Simulation summary

* CHf2O6 (C2): DFT (PBEsol) mean electron effective mass 1.59 electron masses
* GaLuO3 (Imm2): RPBE mean electron effective mass 0.33 electron masses
* γ-phosphorus(V) nitride, +1.2% biaxial strain in the (001) plane: revTPSS mean electron effective mass 0.76 electron masses
* KInS2 (R-3m), -0.75% biaxial strain in the (0001) plane: TASK mean electron effective mass 0.51 electron masses